Simulation summary

Compound, Symmetry, Case, Theory, Remark, Result, lab value
triclinic Sc(NH3)Br3 (010) surface, P-1, "Br-terminated, with Br and H beneath, from the bulk band edges", DFT-HSE06, -, electron affinity 3.6 eV, -
tetragonal AgGaGeSe4 (001) surface, I-4, "terminated by half a plane of Ge, with 2 Se beneath, from the bulk band edges", DFT-HSE06, -, electron affinity 3.9 eV, -
orthorhombic NaCdSb (100) surface, Pnma, "Na-terminated, with Cd beneath", r2SCAN+rVV10, -, surface energy 0.5 J/m2, -
tetragonal SmCuP2 (101) surface, I4/mmm, "P-terminated, with P and Cu beneath and, on the other side, P-terminated, with Cu beneath", DFT-r2SCAN, -, mean surface energy 1.25 J/m²; mean tensile surface stress averaged over directions 0.8 N/m, -
triclinic RuMo2Se4, P-1, excess electron self-trapped as a small polaron, DFT-r2SCAN, no self-trapped carrier was found, trapping energy 0.00 eV, -
IrNb3S8, C2/c, -, r2SCAN+rVV10, -, layer spacing in the crystal 5.91 Å; shortest contact between layers 3.20 Å, -
hexagonal Sr4Ta2O9, P6_3/m, "Eu replacing Sr, 2b site (0, 0, 0)", r2SCAN with HSE06 band edges, -, unpaired electrons (charge +1) 6; unpaired electrons (charge 0) 7; unpaired electrons (charge -1) 8, -
wurtzite InAs, P63mc, "(21-30) surface, ending in InAs over InAs, from the bulk band edges", r2SCAN+rVV10, -, ionization energy 5.0 eV, InAs (F-43m): ionisation energy 5.31 eV (photothreshold)
Y3ScIn12, P4/mmm, "(114) surface, ending in Y3ScIn12 over Y3ScIn12", DFT-r2SCAN, -, work function 4.0 eV, -
hexagonal Ru7B3 (10-10) surface, P6_3mc, "Ru-terminated, with 2 Ru beneath", DFT-r2SCAN, -, surface energy 2.7 J/m2, -
2H-WSe2, P6_3/mmc, N–vacancy complex (N_Se–Vac_W), DFT-r2SCAN, -, binding energy (positive if they attract) (N_Se(-1) + v_W(0) → N_Se–v_W(-1)) -0.16 eV; binding energy (positive if they attract) (N_Se(-1) + v_W(-1) → N_Se–v_W(-2)) -0.48 eV; binding energy (positive if they attract) (N_Se(-1) + v_W(-2) → N_Se–v_W(-3)) -0.78 eV, -
hexagonal Mn6Ge2B (0001) surface, P-62m, "Mn3B-terminated, with Mn3Ge2 beneath and, on the other side, Mn3Ge2-terminated, with Mn3B beneath", DFT-r2SCAN, -, mean surface energy 1.76 J/m²; mean tensile surface stress averaged over directions 1.5 N/m, -
orthorhombic Ca2Ir2In (001) surface, Immm, "Ca-terminated, with Ir2In beneath", DFT-r2SCAN, -, work function 2.0 eV, -
MAB phase Mn2AlB2 (110) surface, -, "terminated by half a plane of Al, with B beneath", DFT-r2SCAN, -, outer atoms move out from slab middle (Al) -0.12 Å, -
Ag2BeSnSe4, I-4, -, r2SCAN+rVV10, -, nearest neighbours (Be–Se) 2.23 Å; nearest neighbours (Sn–Se) 2.56 Å; nearest neighbours (Ag–Se) 2.63 Å, -
hexagonal GdFe4B (10-11) surface, P6/mmm, "Fe-terminated, with Fe and 2 Fe beneath", DFT-r2SCAN, -, work function 4.2 eV, -
monoclinic ZrO2, -, Al–Ca complex (Al_Zr–Ca_Zr), DFT-r2SCAN, -, "lowest energy found relative to the nearest pair (charge -3, 4.56 Å apart) 0.24 eV", -
tetragonal AgAl5Se8 (100) surface, P-42m, "terminated by half a plane of AgAl2, with 2 Se beneath, from the bulk band edges", DFT-HSE06, -, ionization energy 6.4 eV, -
YTi0.75V0.25O3, Pnma, chemically disordered alloy, r2SCAN+U, -, mixing energy -1.2 meV/atom; interaction parameter -0.031 eV per shared site; net spin moment 0.25 μB/atom; density 5.33 g/cm³; volume above Vegard's law 0.2 %, -
tetragonal Ba2CaWO6 (110) surface, I4/m, "O-terminated, with CaWO2 beneath, from the bulk band edges", DFT-HSE06, -, electron affinity 2.2 eV, -
C, Fd-3m, O on C's site next to a vacancy of C, DFT-HSE06, shallow levels aren't counted, highest stable charge 2 e; lowest stable charge -2 e, -
Cu2MgSnSe4, I-4, Sb on Sn's site, r2SCAN with HSE06 band edges, -, emission width at 300 K (hole capture at charge 0) 0.17 eV, -
orthorhombic ScSnSe3, Cmc2_1, -, r2SCAN+rVV10, -, states at Fermi level with spin-orbit coupling 0.18 per eV per atom, -
orthorhombic ZnSO4 (112) surface, Cmcm, "O-terminated, with O beneath, from the bulk band edges", DFT-r2SCAN, -, electron affinity 3.9 eV, -